| Compound | Symmetry | Functional | Result |
|---|---|---|---|
| CuTa2O6 | Imm2, orthorhombic | r2SCAN+U | Ta quadrupolar coupling magnitude 1287 MHz; highest-frequency Ta NQR line 274 MHz |
| Cs3Pb2I2Cl5 | I4/mmm, tetragonal | r2SCAN+rVV10 | valence-band separation Ev1 − Ev2 0.35 eV |
| Rb2PbCe2S6 | C2/m, monoclinic | r2SCAN+rVV10 | calculated Eg 1.06 eV |
| ZnMnPa2O8 | C2, monoclinic | DFT (r2SCAN) | V/N 11.7 Å^3/atom |